When barium metatantalate [P-31m] is calculated with GGA-PBEsol, the atomic volume is 15.4 Å³ per atom.
We ran LDA on Na2PbI4 [Cmmm] and found that its conduction-band effective mass is 0.37 m_e.
When CsZn4Bi3 [P4/mmm] is calculated with PET-MAD-S 1.6 (machine-learned potential), the formation energy is -0.13 eV atom⁻¹.
We ran PBEsol+DMFT on Ta2Ru2RhCo3 [C2/m] and found that its maximum dynamically screened moment of a d shell in the paramagnetic state is 0.338 Bohr magnetons, its max. d-shell μ_inst is 1.515 Bohr magnetons and its quasiparticle mass enhancement factor m*/mb is 1.416.
When InGaS3 [Cmc21] (-3% uniaxial strain along [100]) is calculated with MACE-MPA-0+D3(BJ) (machine-learned potential) (remark: without LO-TO splitting), the top zone-centre optical mode is 374 cm-1.
When La2Rh2AlSi [P4mm] is calculated with HSE06 (remark: without LO-TO splitting), the top zone-centre optical mode is 331 cm-1.
When Cd2HgSe3 [Cc] (biaxially strained by +1.5% in the (001) plane) is calculated with MACE-MPA-0 (machine-learned potential), the atomic volume is 31.1 Å³ per atom.
We ran HSE06 on In3GaAl2N6 [P3m1] (biaxially strained by +2.4% in the (0001) plane) and found that its frequency of the lowest Γ-point optical mode (negative values denote imaginary frequencies) is 60.02 cm-1.